formula & space group & case & theory & remark & result \\
\hline
tetragonal Ir$_3$Rh$_5$ & P4/mmm & - & r²SCAN & - & formation energy from the elements 0.0 eV per atom \\
Sr2SnO4 & Cmce & V substituting for Sr, 8.33% V & HSE06 & - & cell parameter a 5.730 angstrom; b-axis lattice constant 12.48 angstrom; c lattice constant 5.779 angstrom; ⟨d⟩ from the doped site to its 8 NNs 2.645 angstrom; relative variation of the volume per atom -0.325 % \\
rhombohedral LaRhCuZn & R3m & (11$\bar{2}$0) surface, film 8.5 angstroms in thickness & r2SCAN+SOC & - & calculated bandgap 0.0 eV \\
trigonal PbCd$_2$STe$_2$ & P3m1 & Cd-site Zn (ZnCd) (next to 4 Te), substituted fraction x = 1/8 & PBEsol+D3 & doubtful: it includes the strain energy of another functional's geometry & substitution energy E$_{sub}$ 0.1 eV \\
rhombohedral Ba$_2$AgCu & R3m & (11$\bar{2}$0) surface, film 6.9 angstroms in thickness & PBEsol & - & average DOS within approximately ±0.2 eV of the Fermi level 0.792 states/eV per atom \\
monoclinic BaNb$_2$O$_6$ & C2/m & (110) surface, film 10.8 angstroms in thickness & r²SCAN & - & CBM depth below vacuum 2.6 eV \\
LaAgZn2 & Pnma & (001) surface, 15.3 Å film & SOGGA & - & average DOS within approximately ±0.2 eV of the Fermi level 0.787 states/eV per atom \\
monoclinic Ru$_5$Rh$_2$Al$_7$ & P2/m & Al-site Zn (ZnAl) (site 3 of 4), substituted fraction x = 1/14 & PBEsol & - & average DOS within approximately ±0.4 eV of the Fermi level 0.650 states/eV per atom \\
monoclinic Au$_3$In$_2$Bi$_2$ & C2/m & - & PBEsol & - & cell parameter a 13.96 angstrom; b-axis lattice constant 4.243 angstrom; c lattice constant 5.734 angstrom; crystal density 12.11 g/cc; nearest-neighbor distance averaged over all atoms 2.813 angstrom; ∠(a, c) of the conventional cell 90.30 degrees \\
orthorhombic Y$_2$Ni$_2$Sn & Immm & (010) surface, film 5.6 angstroms in thickness & HSE06 & - & average DOS within approximately ±0.2 eV of the Fermi level 0.415 states/eV per atom \\
monoclinic VMoS$_2$TeSe & Pm & - & r2SCAN+D3(BJ) & doubtful: it includes the strain energy of another functional's geometry & excess enthalpy over a mechanical mixture of R3m VMoS$_2$Te$_2$ and R3m VMoS$_2$Se$_2$ -2.810 meV atom⁻¹ \\
cubic AuCu & Pm$\bar{3}$m & (110) surface, film 4.3 angstroms in thickness & HSE06 & - & calculated bandgap 0.0 eV \\
tetragonal Ti$_{12}$CuNi$_3$ & I4/mmm & - & EAM (force field) & - & bulk elastic modulus 113 GPa \\
tetragonal In$_4$AlAs$_5$ & I$\bar{4}$ & - & MACE-MPA-0+D3(BJ) (machine-learned potential) & - & G$_{Hill}$ 22.92 GPa; Hill Young's modulus E$_H$ 61.24 GPa; elastic modulus C$_{11}$ 86.29 GPa; elastic modulus C$_{12}$ 45.92 GPa; elastic modulus C$_{13}$ 54.16 GPa; elastic modulus C$_{33}$ 78.92 GPa \\
trigonal TiMo$_3$Si$_2$C$_6$ & P3m1 & C-site B (BC) (site 5 of 6), substituted fraction x = 1/24 & r2SCAN+SOC & doubtful: the cells may differ in a second way, such as a distortion that only some of them made, so their differences needn't come from the stated change & average DOS within approximately ±0.4 eV of the Fermi level 0.398 states/eV per atom \\
orthorhombic BaCu$_2$S$_2$ & Pnma & (001) surface, film 10.2 angstroms in thickness & r2SCAN+D4 & - & ionization potential 2.7 eV \\
CmAs & - & (001)-cut slab, thickness ca. 12 Å, Cm → Y substitution at the outermost Cm positions & r²SCAN & - & work function Φ 4.0 eV \\
hexagonal LaScO$_3$ & P$\bar{6}$m2 & (11$\bar{2}$0) surface, film 8.9 angstroms in thickness & r²SCAN & - & surface energy per unit area 1.8 J m⁻² \\
Fe4Pt3Pd2 & C2/m & - & PBEsol & - & bulk elastic modulus 219 GPa \\
tetragonal IrPt$_4$Ni$_5$ & P4/mmm & Pt-site Pd (PdPt) (site 2 of 2), dopant: Pd, 25% & HSE06 & - & average DOS within approximately ±0.4 eV of the Fermi level 0.407 states/eV per atom; spin polarization ratio near the Fermi energy -37.41 %; net spin magnetisation per cell 7.936 Bohr magnetons; maximum local spin moment 1.321 Bohr magnetons \\
monoclinic BaSr$_2$Pd$_2$Cd$_2$ & C2/c & - & PBEsol & doubtful: it relaxed to a cell whose proportions differ from the given one's by over 8% & average volume per atom 29 Å³ per atom \\
V3W6Cr2 & - & (110) film, about 8 Å thick (on the ordered crystal's own axes), with Mn for the outermost Cr & r²SCAN & - & average DOS within approximately ±0.2 eV of the Fermi level 0.742 states/eV per atom; spin polarization ratio near the Fermi energy 7.46 %; maximum local spin moment 4.000 Bohr magnetons \\
HfRu3C & Pm-3m & neutral Hf-on-Ru antisite, 40-atom cell & HSE06 & - & average DOS within approximately ±0.4 eV of the Fermi level 0.255 states/eV per atom \\
tetragonal V$_2$NbGa$_2$ & P4/mbm & - & r²SCAN & - & average DOS within approximately ±0.4 eV of the Fermi level 0.552 states/eV per atom \\